γ-titanium monoaluminide, point defect Ni_Al, substitution level 1/16 | BEEF-vdW | density of states within about 0.4 eV of the Fermi energy: 0.942 states/eV per atom
Co1 Ge1 Sn1 in F-43m, #216, point defect In_Ge, substitution level 1/8 | optPBE-vdW | density of states within about 0.4 eV of the Fermi energy: 0.688 states/eV per atom
Al3 Cr1 La2 in P63/mmc, #194 | r2SCAN+rVV10 | density of states within about 0.4 eV of the Fermi energy: 0.592 states/eV per atom | spin polarization near the Fermi level: 7.51 % | highest spin moment of any atom: 3.704 Bohr magnetons
Y2HfN3 in P-3m1, neutral Y-on-Hf antisite, 24-atom cell | MS-B86bl | density of states within about 0.4 eV of the Fermi energy: 0.147 states/eV per atom
Ag2 Ca1 Ge2 in Fmmm, #69 | LDA | density of states within about 0.4 eV of the Fermi energy: 0.330 states/eV per atom
ScHf3Zn8 in P3m1, neutral Sc-on-Hf antisite (next to 3 Hf, 1 Sc and 12 Zn), 36-atom cell | HSE06 | density of states within about 0.4 eV of the Fermi energy: 0.642 states/eV per atom
As1 La2 Te1 in R-3m, #166 | PBEsol | density of states within about 0.4 eV of the Fermi energy: 0.416 states/eV per atom
cubic Laves phase ZrCo2, point defect Hf_Zr, substitution level 1/8 | HISS | density of states within about 0.4 eV of the Fermi energy: 0.701 states/eV per atom